With transition-state theory on rev-vdW-DF2//r²SCAN+rVV10, we obtain for bis(cyclopentadienyl)ruthenium adsorbed on W(110) with a (2×1) array of threefold-coordinated O adatoms at a coverage of 0.5 ML (supercell area of 1.13 nm²) (remark: not checked against measurements) an Arrhenius activation energy of molecular desorption at 250 °C of 0.51 eV, a common logarithm of k_des in s⁻¹ for the molecularly adsorbed species leaving intact at 150 °C of 10.0, a common logarithm of k_des in s⁻¹ for the molecularly adsorbed species leaving intact at 250 °C of 11.2, a common logarithm of k_des in s⁻¹ for the molecularly adsorbed species leaving intact at 350 °C of 11.9 and a common logarithm of k_des in s⁻¹ for the molecularly adsorbed species leaving intact at 450 °C of 12.5.